Computed values

r²SCAN predicts that Tb12Re5C15 [P-62m, #189] has a ⟨q_Bader⟩(Tb) of 1.71 e, a ⟨q_Bader⟩(Re) of 0.27 e and a ⟨q_Bader⟩(C) of -1.46 e.
r²SCAN gives HfTi2Ga [P4/mmm, #123] a ⟨q_Bader⟩(Hf) of 0.36 e, a ⟨q_Bader⟩(Ti) of 0.61 e and a ⟨q_Bader⟩(Ga) of -1.57 e.